r2SCAN meta-GGA predicts that Ti-for-Si substitution at the (211) twin boundary in C11b WSi2 (area per solute atom of 0.85 nm²) (remark: not checked against measurements) has a segregation energy from a substitutional site in bulk WSi2 (negative if bound) (most stable site) of -2.45 eV. r2SCAN meta-GGA gives boron on Si sites in the tetragonal WSi2(110) / Ti-terminated TiN(111) coincidence interface (substitution at the most compressed Si site, coverage one solute per 0.71 nm², 4 and 9 surface cells matched, relative rotation 0.2°, TiN strained 1.2% and 0.4%) (remark: not checked against measurements; an idealized interface, with no sites tried inside the TiN) a segregation energy from a substitutional site in bulk WSi2 (negative if bound) of -0.84 eV.